First-principles data

[HSE06] Al2MoO6 (space group P42/mnm): calculated band gap = 2.21 eV
[the study of doping limits (r2SCAN+rVV10, against HSE06's band edges)] MgCd₃Se₄ (space group P4̄3m): Fermi-level limit for hole doping, measured upward from the top of the valence band = 0.08 eV, n-type Fermi-level limit below EC = -0.63 eV
[r2SCAN] FeNi₇ (space group Fm3̄m), Alᵢ center (remark: with one Ni atom pushed out of its site): intercalation voltage for one added Al atom = -1.04 V, relaxation volume of one Al interstitial = 21.5 Å³
[r2SCAN+rVV10] InTeS (space group P2₁/c): crystallographic density Dx = 4.73 g cm⁻³, energy relative to competing phases = 123 meV atom⁻¹, cohesion energy = 3.17 eV atom⁻¹
[r2SCAN, from the Fermi surface] LuIrCu (space group Imma): direction-averaged plasma frequency = 4.02 eV
[r2SCAN] LiNd₂RuO₆(011) (space group P2₁/c): E_surf = 1.11 J m⁻²
[r2SCAN+rVV10] Hf₄ZrN₄ (space group I4/m): volume = 12.9 Å³ per atom
[r2SCAN+rVV10] scheelite SrWO4 (space group I41/a), (001) surface: E_surf = 0.69 J m⁻²